At the r2SCAN+rVV10 level, the (010) surface of TiTe5 [Cmcm] (ending in 2 Te over Te) shows a surface energy γ of 0.15 J m⁻².
At the r2SCAN level, a randomly mixed alloy of MoP0.5C0.5 [P-6m2, no. 187] shows an energy of mixing of 184.2 meV/atom, a ΔH_mix/[x(1 − x)] of 1.474 eV per shared site, a theoretical density of 7.85 g/cm3 and a volume in excess of the Vegard's law prediction of 1.3 %.
According to r2SCAN, the (001) LaSb3O9 surface [Cmcm, no. 63] (terminated by half a plane of LaO over O) has a position of filled surface states above the valence band edge of 0.25 eV, an offset of the empty surface band minimum below the bulk CBM of 0.22 eV and a directionally averaged tensile surface stress of -0.1 N/m.
At the r2SCAN+rVV10 with HSE06 band edges level, interstitial Ba in BaSc2Te4 [Pnma] (remark: further charges may be stable) shows a (2+/1+) level relative to the valence band maximum of 0.95 eV, a (2+/1+) level's depth below the conduction band minimum of 0.08 eV, a (1+/0) level relative to the valence band maximum of 1.02 eV and a (1+/0) level's depth below the conduction band minimum of 0.02 eV.
At the r2SCAN level, the (10-11) apatite-type Ba5V3O12F surface (terminated by half a plane of O over Ba, half a plane of O and O, from the bulk band edges) shows an EA of 1.49 eV.
At the r2SCAN level, a neutral vacancy on the hydrogen sublattice in K(IF5)2(HF2) [I4/mcm, no. 140] (hydrogen chemical potential at its upper limit) shows an energy of formation with atoms fixed at their unrelaxed positions of 3.99 eV and a net magnetic moment change Δμ of 1 μB.
At the r2SCAN+U level, the (010) CaVO3 surface [P-1, no. 2] (terminated by O over VO) shows a position of filled surface states above the valence band edge of 0.32 eV and a directionally averaged tensile surface stress of -1.0 N/m.
At the r2SCAN with HSE06 band edges level, substitutional cobalt on the hafnium site in CaHfTi2O7 [P-1, no. 2] (site multiplicity 2, Wyckoff letter i, coordinates 0.5, 0.76, 0.97) (remark: further charges may be stable) shows a zero-phonon line for electron capture in charge state -1 of 2.46 eV, a Franck–Condon shift for electron capture at charge -1 of 1.05 eV, a mean energy of the phonons coupled to electron capture by a center of charge -1 of 62 meV, a classical nonradiative multiphonon (NMP) barrier for electron capture in charge state -1 of 0.47 eV, a luminescence peak if a centre of charge -1 captures an electron radiatively of 1.41 eV and a full width at half maximum of the emission band at 300 K for electron capture at charge -1 of 0.66 eV.
At the r2SCAN+rVV10 with HSE06 band edges level, Co on B's site in h-BN [P63/mmc] (in the growth that favours it most) shows a formation energy (EF = Eg/2) of 4.78 eV.
At the r2SCAN+rVV10 with HSE06 band edges level, interstitial Te in Cd3ZnTe4 [P-43m] shows a (1+/0) level relative to the valence band maximum of 0.34 eV and a (1+/0) level's depth below the conduction band minimum of 1.38 eV.
According to r2SCAN, the (0001) PdZrF6 surface [R-3, no. 148] (terminated by half a plane of Pd over 3 F) has a surface relaxation Δz of the outer Pd atoms (relative to the slab center, outward positive) of -1.20 Å.
At the HSE06 level, a complex of substitutional nitrogen on the oxygen site and substitutional aluminum on the zirconium site in monoclinic zirconium oxide [P21/c, no. 14] (remark: Al_Zr–N_O(+6) has rearranged away from the named sites; Al_Zr–N_O(+6) may not be converged) shows a net magnetic moment of the defect with charge +6 of 0 μB.
According to r2SCAN+rVV10 with HSE06 band edges, antisite magnesium on the gallium sublattice in AgMg2GaTe4 [I-42m, no. 121] has a (0/1−) level relative to the valence band maximum of 0.11 eV and a (0/1−) level's depth below the conduction band minimum of 2.07 eV.
At the r2SCAN with HSE06 band edges level, a vacancy on the arsenic sublattice in cristobalite-type boron arsenate (Δμ at the growth limit of lowest defect ΔHf) (remark: further charges may be stable) shows a formation energy (EF = Eg/2) of 7.36 eV.
According to HSE06, Sc on Mg's site in antifluorite Mg2Ge [Fm-3m] has a (1+/0) level relative to the valence band maximum of 0.51 eV and a (1+/0) level's depth below the conduction band minimum of 0.00 eV.
According to r2SCAN, the (101) lutetium orthotantalate surface [I41/a, no. 88] (terminated by O over Lu, from the bulk band edges) has an ionization energy of 6.00 eV.
At the r2SCAN+U level, the (011) surface of Cs2CrH4F10 [P21/c] (ending in HF (out of CsH2F) over HF2, CsH (out of CsH2F) and F) shows a surface relaxation Δz of the outer F atoms (relative to the slab center, outward positive) of -0.34 Å and a surface relaxation Δz of the outer H atoms (relative to the slab center, outward positive) of -1.07 Å.
At the r2SCAN level, the (01-12) surface of Sr3Fe2RuO9 [P-3m1] (ending in half a plane of O over 0.5 Ru (out of SrRuO), half a plane of O and SrFeO) shows an electron work function of 4.86 eV.
At the r2SCAN level, the (10-11) surface of Ta2GaC MAX phase [P63/mmc] (ending in half a plane of C over Ga) shows an electron work function of 4.33 eV.
At the r2SCAN level, the (011) KCuZrSe3 surface [Cmcm, no. 63] (terminated by Cu over 2 Se) shows a surface relaxation Δz of the outer Cu atoms (relative to the slab center, outward positive) of -0.28 Å.
At the r2SCAN+rVV10 level, the (110) SbS2 surface [C2/m, no. 12] (terminated by Sb over SbS) shows a surface energy γ of 0.41 J m⁻².
According to r2SCAN with HSE06 band edges, substitutional nitrogen on the sulfur site in arsenopyrite (iron arsenide sulfide) (remark: further charges may be stable) has a (2+/1+) level relative to the valence band maximum of 0.51 eV, a (2+/1+) level's depth below the conduction band minimum of 0.78 eV, a (1+/0) level relative to the valence band maximum of 0.55 eV, a (1+/0) level's depth below the conduction band minimum of 0.73 eV, a (0/1−) level relative to the valence band maximum of 0.75 eV and a (0/1−) level's depth below the conduction band minimum of 0.53 eV.
At the r2SCAN with HSE06 band edges level, Ge on La's site in La3CuGeS7 [P63] shows a (1+/0) level relative to the valence band maximum of 0.48 eV, a (1+/0) level's depth below the conduction band minimum of 2.23 eV, a (0/1−) level relative to the valence band maximum of 0.65 eV and a (0/1−) level's depth below the conduction band minimum of 2.06 eV.
At the r2SCAN level, the (100) tetragonal strontium titanium oxide surface (terminated by O over SrTiO) shows a surface relaxation Δz of the outer O atoms (relative to the slab center, outward positive) of -0.25 Å.
According to r2SCAN with HSE06 band edges, N on S's site in NaErS2 [R-3m] has a full width at half maximum of the emission band at 300 K for electron capture at charge 0 of 0.45 eV.
According to r2SCAN+rVV10, the (13-3) lithium tetrabromogallate surface [P21/c, no. 14] (terminated by 0.5 Br (out of LiGaBr4) over half a plane of LiGaBr4, LiGaBr3.5 (out of LiGaBr4) and LiGaBr4, from the bulk band edges) has an EA of 3.49 eV.
According to r2SCAN, the (0001) BaIr2In9 surface [P6/mmm, no. 191] (terminated by half a plane of In over BaIr2In3) has a directionally averaged tensile surface stress of -0.1 N/m.
At the r2SCAN+rVV10 with HSE06 band edges level, substitutional magnesium on the arsenic site in anorpiment (diarsenic trisulfide) [P-1, no. 2] (2i site, fractional coordinates 0.06, 0.14, 0.33, growth regime where this defect forms most readily) shows a formation energy (EF = Eg/2) of 1.43 eV.
According to r2SCAN, a (110)-oriented surface of oldhamite (calcium monosulfide) (terminated by half a plane of CaS over CaS, from the bulk band edges) has an ionization energy of 5.10 eV.
According to r2SCAN with HSE06 band edges, substitutional holmium on the strontium site in SrZr(PO4)2 [P-1, no. 2] (remark: further charges may be stable) has a ZPL energy for hole capture by the 0 charge state of 4.68 eV, a relaxation energy for hole capture in charge state 0 of 1.08 eV, a mean phonon energy of the q → q + 1 hole-capture transition with q = 0 of 84 meV, a classical energy barrier for hole capture by multiphonon emission at charge 0 of 2.98 eV, a PL peak position for radiative hole capture by the 0 charge state of 3.60 eV and a free-to-bound emission linewidth at 300 K (hole capture in charge state 0) of 0.74 eV.
According to r2SCAN+U, B and Co on each other's sites in Co2B2O5 [P-1] (charge: 0) (remark: ends as another defect, in which an exchanged atom lies far from the site that it was given) has an E_f (close antisite pair) of 3.09 eV.
According to r2SCAN+rVV10 with HSE06 band edges, a vacancy on the copper sublattice in BaYCuTe2Se [Cmcm, no. 63] (Δμ at the growth limit of lowest defect ΔHf) has a formation energy (EF = Eg/2) of 0.18 eV.